Crystal & Space group & Functional & Result \\
\hline
Ac$_3$Al$_2$CrO$_9$ & P$\bar{3}$m1 & r2SCAN+U & closest Al–O contact distance 1.92 angstrom; closest Cr–O contact distance 1.99 angstrom; closest Ac–O contact distance 2.74 angstrom \\
EuCr$_2$B$_6$ & Immm & r²SCAN & B–B nearest-neighbor distance 1.77 angstrom; closest Cr–B contact distance 2.12 angstrom; closest Eu–B contact distance 2.83 angstrom \\
MgRhPdGe & F-43m & r²SCAN & closest Mg–Rh contact distance 2.66 angstrom; closest Pd–Ge contact distance 2.66 angstrom; closest Rh–Ge contact distance 2.66 angstrom \\
Co$_{3}$DyP$_{2}$ & Pmmn & r²SCAN & closest Co–P contact distance 2.16 angstrom; closest Dy–P contact distance 2.78 angstrom \\
SrLaNiRuO$_6$ & Pc & r2SCAN+U & closest Ru–O contact distance 1.95 angstrom; closest Ni–O contact distance 2.04 angstrom; closest La–O contact distance 2.43 angstrom; closest Sr–O contact distance 2.49 angstrom \\
Sc2TaNbGe2 & P-4m2 & r²SCAN & closest Ta–Ge contact distance 2.77 angstrom; closest Ta–Nb contact distance 2.77 angstrom; closest Sc–Ge contact distance 2.85 angstrom \\
Y$_7$NiSe$_5$ & Cmcm & r²SCAN & closest Y–Se contact distance 2.80 angstrom; closest Y–Ni contact distance 2.81 angstrom \\
CaPd$_4$ZnSb$_2$ & R$\bar{3}$m & r²SCAN & closest Pd–Zn contact distance 2.48 angstrom; closest Pd–Sb contact distance 2.61 angstrom; closest Ca–Pd contact distance 3.22 angstrom \\
SrNi3P3 & Pm-3n & r²SCAN & closest Ni–P contact distance 2.18 angstrom; closest Sr–Ni contact distance 3.45 angstrom \\
Li2YInBr6 & R3 & r2SCAN+rVV10 & closest Li–Br contact distance 2.67 angstrom; closest Y–Br contact distance 2.80 angstrom; closest In–Br contact distance 3.13 angstrom \\
La$_{12}$ScAl$_3$ & P4/mmm & r²SCAN & closest La–Al contact distance 3.52 angstrom; La–La nearest-neighbor distance 3.53 angstrom; closest La–Sc contact distance 3.55 angstrom \\
Ag$_5$InSn & P4/mmm & r²SCAN & closest Ag–Sn contact distance 2.82 angstrom; Ag–Ag nearest-neighbor distance 2.92 angstrom; closest Ag–In contact distance 2.92 angstrom \\
Ba$_4$Au$_2$Bi$_5$ & P2/m & r2SCAN+rVV10 & Au–Au nearest-neighbor distance 2.69 angstrom; closest Au–Bi contact distance 2.84 angstrom; Bi–Bi nearest-neighbor distance 3.12 angstrom; closest Ba–Au contact distance 3.55 angstrom; closest Ba–Bi contact distance 3.57 angstrom \\
YFe2Br8 & Cm & r2SCAN+U+rVV10 & closest Fe–Br contact distance 2.28 angstrom; closest Y–Br contact distance 2.72 angstrom \\
Ca2NiZn4Ga3 & P-4m2 & r²SCAN & closest Ni–Zn contact distance 2.45 angstrom; closest Zn–Ga contact distance 2.45 angstrom; closest Ca–Ga contact distance 3.19 angstrom \\
Y$_2$SbP & R$\bar{3}$m & r2SCAN+rVV10 & closest Y–P contact distance 2.87 angstrom; closest Y–Sb contact distance 3.06 angstrom \\
ScNi$_4$Cd & F$\bar{4}$3m & r²SCAN & Ni–Ni nearest-neighbor distance 2.40 angstrom; closest Ni–Cd contact distance 2.82 angstrom; closest Sc–Ni contact distance 2.83 angstrom \\
Nb$_3$Mn$_4$Al & P4/mmm & r²SCAN & closest Nb–Mn contact distance 2.64 angstrom; closest Mn–Al contact distance 2.66 angstrom \\
Hf$_2$NiAsP & P6$_3$/mmc & r²SCAN & closest Ni–As contact distance 2.22 angstrom; closest Hf–P contact distance 2.60 angstrom \\
CrPt6Sb & P4/mmm & r²SCAN & closest Cr–Pt contact distance 2.77 angstrom; Pt–Pt nearest-neighbor distance 2.77 angstrom; closest Pt–Sb contact distance 2.80 angstrom \\
W2RhPt & Cmmm & r²SCAN & closest Rh–Pt contact distance 2.72 angstrom; W–W nearest-neighbor distance 2.72 angstrom \\
TlAgSO4 & P63 & r²SCAN & closest S–O contact distance 1.48 angstrom; closest Ag–O contact distance 2.30 angstrom; closest Tl–O contact distance 2.93 angstrom \\
YbOs$_2$ & P6$_3$/mmc & r²SCAN & Os–Os nearest-neighbor distance 2.54 angstrom; closest Yb–Os contact distance 3.08 angstrom \\
ordered AgTe$_{0.5}$Se$_{0.5}$S & Cmc2$_{1}$ & r2SCAN+rVV10 & closest Te–S contact distance 2.39 angstrom; closest Ag–S contact distance 2.52 angstrom; closest Te–Se contact distance 2.54 angstrom \\
Na2TbMoO4(PO4) & Ibca & r²SCAN & closest P–O contact distance 1.54 angstrom; closest Mo–O contact distance 1.76 angstrom; closest Na–O contact distance 2.27 angstrom; closest Tb–O contact distance 2.29 angstrom \\
RaCe$_2$EuO$_6$ & Pmc2$_1$ & r²SCAN & closest Ce–O contact distance 2.22 angstrom; closest Eu–O contact distance 2.45 angstrom; closest Ra–O contact distance 2.66 angstrom \\
Sc$_8$Te & I4/mmm & r²SCAN & Sc–Sc nearest-neighbor distance 3.16 angstrom; closest Sc–Te contact distance 3.18 angstrom \\
LiScCoSb & F-43m & r²SCAN & closest Li–Sb contact distance 2.69 angstrom; closest Sc–Co contact distance 2.69 angstrom \\
Mn$_2$Se$_3$S & P$\bar{3}$m1 & r2SCAN+rVV10 & closest Mn–S contact distance 2.36 angstrom; closest Mn–Se contact distance 2.47 angstrom \\
RbCON$_4$H & P$\bar{1}$ & r²SCAN & closest N–H contact distance 1.05 angstrom; closest C–O contact distance 1.26 angstrom; N–N nearest-neighbor distance 1.29 angstrom; closest Rb–O contact distance 2.86 angstrom \\
La$_2$CoGa & P2$_1$/m & r²SCAN & closest Co–Ga contact distance 2.52 angstrom; closest La–Co contact distance 2.94 angstrom \\
Cu$_3$Au$_3$Ga$_2$ & R32 & r²SCAN & closest Cu–Au contact distance 2.47 angstrom; closest Cu–Ga contact distance 2.68 angstrom \\